{"formula": "monoclinic YLaSi2O7", "sg": "C2", "case": "same cell size and shape as YLuSi2O7", "xc": "DFT (PBE)", "electron effective mass [m_e]": 0.59}
{"formula": "trigonal Ge3Si3N8", "sg": "P31c", "case": "+1% isotropic strain within the (0001) plane", "xc": "DFT (PBEsol)", "electron effective mass [m_e]": 0.36}
{"formula": "orthorhombic LiInSeTe", "sg": "I2_12_12_1", "case": "+1.5% biaxial strain parallel to (001), zero out-of-plane strain", "xc": "DFT (PBE)", "electron effective mass [m_e]": 0.21}
{"formula": "Li2BiAsF12", "sg": "P-1", "case": "-0.5% uniaxial strain along [001]", "xc": "DFT (PBE)", "electron effective mass [m_e]": 2.02}
{"formula": "orthorhombic InGa2AlSb4", "sg": "Pmm2", "case": "-2.4% isotropic strain within the (001) plane", "xc": "DFT (PBEsol)", "remark": "doubtful: the gap is so narrow that the bands may be inverted", "electron effective mass [m_e]": 0.02}
{"formula": "Ge2STe", "sg": "Cm", "case": "+2.4% uniaxial strain along [100]", "xc": "rev-vdW-DF2", "electron effective mass [m_e]": 0.18}
{"formula": "tetragonal SiSnO4", "sg": "P-4m2", "xc": "DFT (PBEsol)", "electron effective mass [m_e]": 0.23}
{"formula": "β-MgCl2", "sg": "P-3m1", "case": "+1.5% biaxial strain in the (0001) plane, other dimensions held", "xc": "r2SCAN+D3(BJ)", "electron effective mass [m_e]": 0.38}
{"formula": "tetragonal InS", "sg": "I4/mcm", "case": "same cell size and shape as InSe", "xc": "DFT (PBEsol)", "remark": "doubtful: the gap is so narrow that the bands may be inverted", "electron effective mass [m_e]": 0.36, "measured": "unstrained InS (orthorhombic, Pnnm): electron mass = 0.4 m_e"}
{"formula": "LaLuTa2O8", "sg": "C2", "case": "-3.6% biaxial strain in the (100) plane", "xc": "r2SCAN+rVV10", "electron effective mass [m_e]": 1.36}
{"formula": "trigonal MgZnSe2", "sg": "P3m1", "xc": "DFT-LDA", "electron effective mass [m_e]": 0.12}
{"formula": "monoclinic Ga3AlO6", "sg": "Cm", "xc": "DFT-LDA", "electron effective mass [m_e]": 0.28}
{"formula": "trigonal GaB3N2P2", "sg": "P3m1", "xc": "rev-vdW-DF2", "electron effective mass [m_e]": 0.39}
{"formula": "orthorhombic CSi3O8", "sg": "Cmmm", "xc": "DFT (PBE)", "electron effective mass [m_e]": 0.55}
{"formula": "orthorhombic CdZnS2", "sg": "Ima2", "xc": "r2SCAN+rVV10", "electron effective mass [m_e]": 0.17}
{"formula": "orthorhombic K2AuAs", "sg": "Cmcm", "case": "-1% isotropic strain within the (001) plane", "xc": "DFT (PBEsol)", "electron effective mass [m_e]": 0.28}